At the r²SCAN with a full core hole level, an O atom (neighbours Ga at 1.96 Å (which has 5 O), Zn at 1.97 Å (4 O), Zn at 2.04 Å (5 O), In at 2.32 Å (6 O)) in amorphous In-Ga-Zn oxide (In:Ga:Zn = 3:2:1) (defect-free, quenched sample 3, 1 eV broadening, energy scale calibrated to ZnO's measured peak) (remark: not checked against measurements; a learned potential made the glass) shows a X-ray absorption cross-section σ at O K-edge peak 1 of 3 of 0.90 Mb, an absolute height of the 2nd of 3 peaks in the oxygen K-edge absorption spectrum of 0.94 Mb and a σ_peak (O K-edge XAS, peak 3 of 3) of 0.39 Mb.

According to LAK with a full core hole on r²SCAN geometries, an O atom (neighbours Zn at 1.90 Å (which has 4 O), Ga at 1.92 Å (4 O), Zn at 2.02 Å (4 O), Zn at 2.04 Å (4 O)) in amorphous InGaZnO4 of low density (5.24 g/cm³) (defect-free, quenched sample 7, 1 eV broadening, energy scale calibrated to ZnO's measured peak) (remark: not checked against measurements; a learned potential made the glass) has a X-ray absorption cross section at the single peak of the oxygen K edge of 1.13 Mb.

According to r²SCAN with a full core hole, an O atom (neighbours Ga at 1.89 Å (which has 4 O), Ga at 1.92 Å (4 O), Ga at 1.94 Å (4 O)) in amorphous indium-gallium oxide (1:5 In:Ga) (quenched structure 4, no defects, broadening of 1 eV, energy axis shifted so the ZnO peak matches experiment) (remark: not checked against measurements; a learned potential made the glass) has a X-ray absorption cross-section σ at O K-edge peak 1 of 3 of 1.44 Mb, an absolute height of the 2nd of 3 peaks in the oxygen K-edge absorption spectrum of 0.85 Mb and a σ_peak (O K-edge XAS, peak 3 of 3) of 0.43 Mb.

According to r²SCAN with a full core hole, the mean spectrum of 8 random O atoms in amorphous gallium-zinc oxide (5:1 Ga:Zn) (quenched structure 4, no defects, broadening of 1 eV, energy axis shifted so the ZnO peak matches experiment) (remark: not checked against measurements; a learned potential made the glass) has a X-ray absorption cross section at the single peak of the oxygen K edge of 1.08 Mb.

According to LAK with a full core hole on r²SCAN geometries, an O atom (neighbours Ga at 1.89 Å (which has 5 O), Ga at 1.91 Å (5 O), In at 2.20 Å (6 O)) in amorphous indium-gallium oxide (1:2 In:Ga) (quenched structure 3, no defects, broadening of 1 eV, energy axis shifted so the ZnO peak matches experiment) (remark: not checked against measurements; a learned potential made the glass) has a X-ray absorption cross-section σ at O K-edge peak 1 of 4 of 1.26 Mb, an absolute height of the 2nd of 4 peaks in the oxygen K-edge absorption spectrum of 0.83 Mb, a σ_peak (O K-edge XAS, peak 3 of 4) of 0.66 Mb and a photoabsorption cross-section σ at O K-edge peak 4 of 4 of 0.50 Mb.

At the LAK with a full core hole on r²SCAN geometries level, an O atom (neighbours Ga at 1.88 Å (which has 4 O), Ga at 1.89 Å (4 O), Zn at 1.92 Å (4 O)) in amorphous Ga-Zn oxide (Ga:Zn = 1:1) (defect-free, quenched sample 6, 1 eV broadening, energy scale calibrated to ZnO's measured peak) (remark: not checked against measurements; a learned potential made the glass) shows a X-ray absorption cross-section σ at O K-edge peak 1 of 3 of 1.15 Mb, an absolute height of the 2nd of 3 peaks in the oxygen K-edge absorption spectrum of 0.97 Mb and a σ_peak (O K-edge XAS, peak 3 of 3) of 0.59 Mb.

According to r²SCAN with half a core hole, an O atom (neighbours Zn at 2.01 Å (which has 5 O), Zn at 2.03 Å (4 O), Zn at 2.12 Å (4 O), In at 2.13 Å (6 O)) in amorphous indium-zinc oxide (1:2 In:Zn) (quenched structure 7, no defects, broadening of 1 eV, energy axis shifted so the ZnO peak matches experiment) (remark: not checked against measurements; a learned potential made the glass) has a X-ray absorption cross-section σ at O K-edge peak 1 of 3 of 1.32 Mb, an absolute height of the 2nd of 3 peaks in the oxygen K-edge absorption spectrum of 1.00 Mb and a σ_peak (O K-edge XAS, peak 3 of 3) of 0.71 Mb.

According to r²SCAN with a full core hole, an O atom (neighbours Zn at 1.96 Å (which has 4 O), Zn at 1.98 Å (4 O), Zn at 2.03 Å (5 O), In at 2.14 Å (5 O)) in a-In–Ga–Zn–O with cation ratio In:Ga:Zn = 5:1:6 (quenched structure 7, no defects, broadening of 1 eV, energy axis shifted so the ZnO peak matches experiment) (remark: not checked against measurements; a learned potential made the glass) has a X-ray absorption cross-section σ at O K-edge peak 1 of 2 of 1.51 Mb and an absolute height of the 2nd of 2 peaks in the oxygen K-edge absorption spectrum of 0.57 Mb.

At the r²SCAN with half a core hole level, an O atom (neighbours Ga at 1.84 Å (which has 4 O), In at 2.01 Å (4 O), In at 2.31 Å (6 O)) in amorphous In-Ga-Zn oxide (In:Ga:Zn = 2:1:3) (defect-free, quenched sample 6, 1 eV broadening, energy scale calibrated to ZnO's measured peak) (remark: not checked against measurements; a learned potential made the glass) shows a X-ray absorption cross-section σ at O K-edge peak 1 of 3 of 1.01 Mb, an absolute height of the 2nd of 3 peaks in the oxygen K-edge absorption spectrum of 0.84 Mb and a σ_peak (O K-edge XAS, peak 3 of 3) of 0.58 Mb.